cubic BAs (space group F-43m), Fe on B's site, net spin 5 μB at charge 0 and 4 μB at charge -1 by HISS (remark: the spin is unsure; such values missed their lab check) -> Franck–Condon energy E_FC in final charge state 0, from the ground-state geometry of initial charge state -1 0.04 eV, mean number of phonons emitted (Huang–Rhys factor) on relaxing in charge state 0 from the charge -1 geometry 0.92, energy of the effective phonon mode at charge 0, 1D configuration coordinate for the 0/-1 transition 40 meV, Franck–Condon energy E_FC in final charge state -1, from the ground-state geometry of initial charge state 0 0.04 eV, mean number of phonons emitted (Huang–Rhys factor) on relaxing in charge state -1 from the charge 0 geometry 0.91, energy of the effective phonon mode at charge -1, 1D configuration coordinate for the 0/-1 transition 39 meV